With rMS-RPBEl, we obtain for ordered Hf0.25Zr0.5Ti0.25S2 (C222) a volume per atom of 23.9 A^3/atom.
With MACE-MPA-0 (machine-learned potential), we obtain for ordered Ba0.5Sr0.5AgAs0.5Sb0.5 (Imm2) a volume per atom of 28.6 A^3/atom.
Calculations on Bi2PoSe2 (R3m) with PET-MAD-S 1.6+D3(BJ) (machine-learned potential) yield a volume per atom of 30.9 A^3/atom.
Calculations on MgFe4Sn6 (I-42m) with PBEsol yield a volume per atom of 18.4 A^3/atom.